[r2SCAN, of the electrons alone, at long wavelengths] tetragonal LiTaN2 (No. 141): birefringence = 0.316, refractive index = 3.152
[r2SCAN, of the electrons alone] orthorhombic Rb2AgVSe4 (No. 70): birefringence = 0.351, refractive index = 2.234
[HSE06, of the electrons alone, at long wavelengths] hexagonal sodium peroxide (No. 189): birefringence = 0.153, refractive index = 1.505
[r2SCAN, of the electrons alone, at long wavelengths] K2SnS3 (Cmc21): birefringence = 0.298, refractive index = 1.984